Computed values

monolayer PbSe in the SnS structure, in a form with no polar shift, on the polar form's lattice by r2SCAN+rVV10 (remark: not checked against measurements; it has no polar well) => energy relative to the polar form 0.00 meV per 4-atom cell
the gas-phase abstraction Hf(CH3O)4 + F → Hf(CH3O)3(HCHO) + HF by transition-state theory with Eckart tunneling on ωB97M-V//ωB97X-D3(BJ) (remark: not checked against measurements; in ωB97M-V at 300 °C it's limited by collisions, so only an upper bound; overstated, as the saddle lies below the reactants) => log10 of the rate constant in cm³ molecule⁻¹ s⁻¹ (100 °C, high-pressure limit) -9.3, log10 of the rate constant in cm³ molecule⁻¹ s⁻¹ (200 °C, high-pressure limit) -9.2, log10 of the rate constant in cm³ molecule⁻¹ s⁻¹ (300 °C, high-pressure limit) -9.2, log10 of the rate constant in cm³ molecule⁻¹ s⁻¹ (400 °C, high-pressure limit) -9.2
adsorbed atomic Cl on Si-terminated NbSi2(10-12) precovered with 16.3 × 10¹⁴ F atoms/cm², 1.53 nm² cell by rev-vdW-DF2 (remark: the surface itself rearranges; the layer has a lower arrangement that the search missed; may include a further rebuilding of the surface) => net Bader charge on the adsorbate -0.67 e, work function change on adsorption 0.02 eV, highest harmonic wavenumber of the adsorbate 352 cm-1
short-circuited capacitor of monoclinic P21/c Hf0.5Zr0.5O2 (001) between O-terminated IrO2(100) electrodes, 8 cation planes thick, ordered alloy, clamped to the polar phase's lattice, twofold axis a along the polar phase's long axis, rutile IrO2 strained to fit the film, abrupt single-domain model by r2SCAN+rVV10 (remark: the same calculation in HSE06 missed its lab check) => electron barrier (mean of both interfaces) 2.48 eV, hole barrier (mean of both interfaces) 1.88 eV
amorphous InGaZnO4 bearing 6.9 OH groups per square nanometer, C atom (in C6H18HfN3; bonded to 3 H and N; C-N 1.47 Å) of the adsorbed product of the step O-H* + Hf(NMe2)4 → O-Hf(NMe2)3* + HNMe2, coverage 0.86 per nm² by r2SCAN ΔSCF on r2SCAN+rVV10 geometries (remark: not checked against measurements; one small patch, and a learned potential made the glass; the surface is metastable, as it has a lower form; the product may have lower forms) => core-level C 1s binding-energy shift (relative to C bonded to 3 H and N in gaseous Hf(NMe2)4, a mean over 8 such atoms) -0.14 eV, initial-state part of the C 1s shift (relative to C bonded to 3 H and N in gaseous Hf(NMe2)4, a mean over 8 such atoms) 0.76 eV, final-state (screening) part of the C 1s shift (relative to C bonded to 3 H and N in gaseous Hf(NMe2)4, a mean over 8 such atoms) -0.90 eV
first intermediate in the aqueous cleavage of the Si-Si bond of SiH2(OH)-SiH3 (a cluster model of silicon) by OH⁻ with N(CH3)4⁺, 3 further explicit waters, etchant at 1 mol/L, its parts already together, associative path; at this point: adduct by ωB97M-V/SMD//B3LYP-D4 => Si-Si Wiberg bond order (bond to the leaving group) 0.93, intrinsic atomic orbital charge on the central Si 0.89 e, intrinsic atomic orbital charge on the leaving Si 0.27 e
Pca2₁ Hf0.25Zr0.75O2 with 6.25% Si on the cation sites, stress-free, one quasi-random Zr23Hf7Si2O64 cell, single domain, axis 1 the long one and 3 along the polarization as counted from fluorite by HSE06 (remark: not checked against measurements; the polar phase is strongly distorted; a more distorted form of the stress-free polar phase is lower; uncertain, as one strain is very soft) => piezoelectric constant d33 -4.8 pm/V, piezoelectric constant d31 -11.9 pm/V, piezoelectric constant d32 0.6 pm/V, piezoelectric constant d15 -24.6 pm/V, piezoelectric constant d24 8.9 pm/V
hydroxylated wurtzite ZnO(0001), with 5.6 bridging OH per nm², ordered monolayer of the silanetriol C6H8O3Si (O-H* + R-Si(OH)3 → O-Si(OH)2R* + H2O, R = phenyl), 3.7 molecules per nm², 2 per cell by rev-vdW-DF2 (remark: this kind of calculation missed its lab check; the polar slab has an unscreened field; such changes were mostly too negative; the silanes aren't cross-linked; protons moved, so the layer isn't quite the equation's product; includes a rearrangement of the surface) => change in work function on coating (the step in the vacuum level, with no band bending) 1.31 eV
amorphous In-Ga-Zn oxide (In:Ga:Zn = 3:1:2), O atom (bonded to 1 In, 1 Ga and 1 Zn; 2.72 Å from the defect) at an O vacancy with one H 3.3 Å away (charge -1; as H on metal; the missing O was bonded to 3 In and 1 Zn; the metals nearest to the vacant site are In at 1.7 Å, In at 2.1 Å, In at 2.5 Å, In at 2.7 Å and Zn at 3.7 Å) by HSE06 on r2SCAN geometries (remark: such values missed their lab check; a learned potential made the glass; it may ionize in a larger cell; metals trap two of the electrons, and in HSE06 such forms are almost never as stable as charge +1) => quadrupole coupling C_Q of ¹⁷O 5.74 MHz
aqueous reaction of OH⁻ and N(CH3)4⁺ with Si(NH2)F2-NHSiH3 (a model cluster for Si3N4) that breaks the Si–N bond, 3 further explicit waters, etchant at 1 mol/L, its parts already together, associative path by r2SCAN-D4/SMD//B3LYP-D4 (remark: this method missed its lab check; in ωB97M-V/SMD it lies below a neighboring minimum, so is no barrier from that side) => Gibbs energy of the third transition state relative to the separated reactants (Si-N breaks and H transfer, 25 °C) -5.2 kJ/mol
dimerized Ge(100)-(2×1) with one terminal Ge-H bond per dimer atom, etch step (*Ge)Ge(OH)3 + HF(g) → *GeH + GeF(OH)3(g) (HF breaking the last Ge-Ge back bond; once the site has reacted with 2 H2O), 1.28 nm² cell by r2SCAN+rVV10 (remark: its k-points omit Γ, so the gap may be too wide) => highest occupied level of the slab (before the step, relative to vacuum) -4.89 eV, lowest unoccupied level of the slab (before the step, relative to vacuum) -3.40 eV
Si–N bond cleavage by aqueous HF2⁻ in the silicon nitride cluster model Si(OH)3-NH2, 1 further explicit water, etchant at 1 mol/L, associative path by r2SCAN-D4/SMD//B3LYP-D4 (remark: this method missed its lab check; with so few waters the separated reactants lie too high, so the etchant seems too reactive) => Gibbs energy of the product complex relative to the separated reactants (25 °C) -56.2 kJ/mol
amorphous In-Ga oxide (In:Ga = 1:1), O atom (neighbours Ga at 1.90 Å (which has 3 O), In at 2.10 Å (6 O), In at 2.17 Å (6 O); 2.13 Å from the defect) at an O vacancy (charge 0; the missing O was bonded to 1 In and 2 Ga; nearest metals Ga at 1.5 Å, Ga at 1.7 Å, In at 2.3 Å, In at 3.5 Å and In at 3.6 Å) by r2SCAN with half a core hole (remark: such values missed their lab check; a learned potential made the glass) => shift of the onset of the O K-edge absorption (relative to the same atom without the defect) -1.08 eV, shift of the centroid of the O K-edge absorption (relative to the same atom without the defect) -0.42 eV
wurtzite-structure Al0.67Sc0.33N containing 2.08 at.% magnesium and 2.08 at.% silicon relative to total cations, stress-free, one quasi-random Al30Sc16SiMgN48 cell, uniform polarization reversal through the layered hexagonal structure by r2SCAN+rVV10 => volume per cation site (at the transition state) 22.04 Å³, c/a ratio (at the transition state) 1.294, computed band gap (at the transition state) 2.16 eV
gaseous Ga(acac)2, name: bis(acetylacetonato)gallium by G0W0@ωB97X-D3(BJ)//ωB97X-D3(BJ) (remark: not checked against measurements) => binding energy of occupied level 13 (counted from the highest, with levels of like energy grouped) 12.4 eV, binding energy of occupied level 14 (counted from the highest, with levels of like energy grouped) 12.8 eV, binding energy of occupied level 15 (counted from the highest, with levels of like energy grouped) 13.2 eV, binding energy of occupied level 16 (counted from the highest, with levels of like energy grouped) 13.4 eV, binding energy of occupied level 17 (counted from the highest, with levels of like energy grouped) 13.4 eV, binding energy of occupied level 18 (counted from the highest, with levels of like energy grouped) 13.4 eV
CaF2 in Fm-3m, interstitial Cl by DD-RSH-CAM (remark: the guest may have taken a host atom's site) => distance from the Cl atom to its nearest neighbour, F (charge +3) 1.73 Å
In-Ga-Zn oxide (amorphous, 2:1:1 metal atomic ratio), O atom (neighbours In at 2.08 Å (which has 5 O), In at 2.10 Å (4 O), In at 2.27 Å (4 O), In at 2.30 Å (5 O); 2.69 Å from the defect) at an O vacancy (charge 0; the missing O was bonded to 3 In and 1 Zn; nearest metals Zn at 1.5 Å, In at 2.1 Å, In at 2.1 Å, In at 2.6 Å and In at 3.5 Å), 1 eV broadening, energy scale calibrated to ZnO's measured peak by r2SCAN with half a core hole (remark: such values missed their lab check; a learned potential made the glass; it may ionize in a larger cell) => onset of the O K-edge absorption (where the cross-section reaches 0.25 Mb) 531.15 eV, centroid of the O K-edge absorption (over 528 to 548 eV) 538.31 eV, peak energy of the O K-edge absorption (1st of 3 peaks) 532.5 eV, peak energy of the O K-edge absorption (2nd of 3 peaks) 537.6 eV, peak energy of the O K-edge absorption (3rd of 3 peaks) 545.4 eV
wurtzite GaN, Mg_Ga–Vac_N complex, net spin 0 μB at charge +2 and 1 μB at charge +1 by DD-r2SCAN (remark: one charge is never the lowest (negative U); such values missed their lab check) => emission width at 0 K (electron capture at charge +2) 0.42 eV
bixbyite In2O3 in Ia-3, As on O's site, net spin 1 μB at charge +4 and 0 μB at charge +3 by HSE06 (remark: it has rearranged away from the named sites; one charge is never the lowest (negative U); such barriers missed their lab check, and real ones can be far lower) => Marcus capture barrier (electron capture at charge +4) 0.01 eV
unpassivated MgO(100) surface, etch step PF3(g) → F (on 2 Mg) + PF2 (on 2 Mg and 1 O), with the surface's Mg-O parted (PF3 breaking its P-F bond), 1.41 nm² cell by r2SCAN+rVV10 => highest occupied level of the slab (before the step, relative to vacuum) -5.47 eV, lowest unoccupied level of the slab (before the step, relative to vacuum) -1.40 eV
HfO2 in Pca21, Si on Hf's site next to Ti on Hf's site, charge -3, spin 3/2, about C1 symmetry, nucleus: Hf with 7 O at 2.09 to 2.19 Å, 3.91 Å from the atom with the most spin by r2SCAN on HSE06 geometries (remark: a state with opposed spins is lower; the ground state is unsure; the electron may be partly the host's own) => net spin on the atom (in its Voronoi cell) 0.011 electrons
ZnTe in F-43m, #216, interstitial hydrogen at the 30° Shockley partial with an tellurium core, Burgers vector 1/6⟨112⟩, line along ⟨110⟩, glide plane (111), lowest core structure found, one defect per 17.3 Å of line by HSE06 on r2SCAN geometries (remark: the same calculation in r2SCAN missed its lab check in Si; includes the potential of a charged line, which depends on the cell) => binding energy to the dislocation (positive if they attract, Fermi level 0.5 eV above the valence band) 1.46 eV, binding energy to the dislocation (positive if they attract, Fermi level 2.08 eV above the valence band) 0.09 eV
In-Ga-Zn oxide (amorphous, 4:1:1 metal atomic ratio), O atom (bonded to 4 In; 3.17 Å from the defect) at an O vacancy (charge 0; the missing O was bonded to 4 In; nearest metals In at 2.0 Å, In at 2.1 Å, In at 2.5 Å, In at 2.7 Å and Ga at 3.4 Å) by r2SCAN (remark: not checked against measurements; a learned potential made the glass; with the core hole its sign may differ) => initial-state O 1s binding-energy shift (relative to its element's mean in the defect-free film) 0.18 eV, initial-state O 1s binding-energy shift (relative to the same atom without the defect) -0.03 eV
In-Ga-Zn oxide (amorphous, 1:3:6 metal atomic ratio), Zn atom (bonded to 5 O; 3.50 Å from the defect) at interstitial H (charge -1; as a hydroxyl; nearest metals Zn at 2.3 Å, Zn at 2.3 Å, Zn at 2.6 Å, Zn at 2.7 Å and In at 2.8 Å) by r2SCAN (remark: such values missed their lab check; a learned potential made the glass; metals trap two of the electrons, and in HSE06 such forms are almost never as stable as charge +1; the sign means little, as η is near 1) => quadrupole coupling C_Q of ⁶⁷Zn 5.1 MHz, field-gradient asymmetry η 0.99